DFT results

Mo3N2 (space group R-3m), (01-12) face by r2SCAN => electron work function 4.33 eV
PdSe2O5 (space group C2/c) by HSE06 => calculated direct gap Eg^dir 2.86 eV, calculated fundamental gap including spin–orbit effects 2.85 eV
AlMgLa3SrO8 (space group Amm2), (111) face by r2SCAN => E_surf 1.17 J m-2
CdHgTe2 (space group P-4m2) by PBEsol => average surface energy of the equilibrium crystal shape 0.22 J m-2, area fraction of the dominant facet family in the Wulff shape 39 %, flatness of the equilibrium crystal shape 1.3, elongation ratio of the Wulff shape 1, sphericity Ψ of the equilibrium particle shape 0.91, ΔEf (5 nm particle) -0.200 eV/atom
Ni2Fe3 (space group P4/mmm) by r2SCAN => crystallographic density Dx 8.36 g/cm^3, decomposition energy (negative if stable) 18 meV atom⁻¹, cohesive energy of the solid 4.73 eV/atom, electronic density of states at the Fermi level N(EF) 0.67 per eV per atom
MgZnTe2 (space group P-4m2), Li on Mg's site by r²SCAN+rVV10, against HSE06's band edges => depth of the deepest CTL from the closest band edge 0.33 eV, energy of the defect's acceptor level (E_VBM = 0) 0.33 eV
AlTaTiC (space group P-3m1) by r2SCAN => E_form -0.70 eV/atom
Co15Mn2Y2 (space group R-3m), (01-12) face by r2SCAN => E_surf 2.13 J m-2
Sn3SiO5 (space group P2_1), (101) face by r2SCAN => E_surf 0.14 J m-2
Ti5ZrN4 (space group C2/m), carbon in an interstitial position (C_{i}) by r2SCAN => binding energy (BE) of one additional C atom 2.22 eV, partial atomic volume of a single added C atom 2.6 Å3, difference in total cell magnetic moment (with minus without one interstitial C atom) 0.00 μB
YSbSe3 (space group Pnma) by HSE06 => calculated VBM–CBM gap 1.80 eV
BaGe7N10 (space group Pc), (010) surface by r2SCAN => E_surf 1.68 J m-2
Al3Pd4La2 (space group Cmce), (131) face by PBEsol => E_surf 1.23 J m-2
Sc2SrBa2O6 (space group I4/mmm) by r2SCAN => E_form -3.37 eV/atom
MoS7F48 (space group Im-3m) by HSE06 => calculated VBM–CBM gap 5.77 eV
Fe2(C2O4)(HPO4)2·2H2O (space group P-1) by r²SCAN+U+rVV10 => K0 43 GPa
Ti9C2N4 (space group P-3c1) by PBEsol => crystallographic density Dx 5.07 g/cm^3, decomposition energy (negative if stable) 89 meV atom⁻¹, electronic density of states at the Fermi level N(EF) 0.68 per eV per atom
In7YLa24O48 (space group Cm), (021) face by r2SCAN => E_surf 0.80 J m-2
RhCs4O5 (space group P2_1/m) by r2SCAN => mean atomic volume 23.4 Å³ per atom
Cr2InKO8 (space group R-3), (0001) face, atoms: as cut, against: CdTe by HSE06, as a correction to r²SCAN+rVV10 => ionization potential from the HSE06 hybrid functional 7.13 eV, electron affinity χ calculated with HSE06 3.07 eV
Cd3(BO3)2 (cadmium orthoborate) (space group P-1) by HSE06 => calculated direct gap Eg^dir 3.59 eV
Mg2ZnP2 (space group P3m1), (11-20) surface by the study of adsorption in HSE06+D4 (starting from r²SCAN's structures) => HSE06-D4 adsorption energy of CO -0.43 eV
CdMg4Te5 (space group I-4), (210) face by r2SCAN => E_surf 0.36 J m-2
RhPSe (space group P213) by r2SCAN => net spin moment 0.00 Bohr magnetons per atom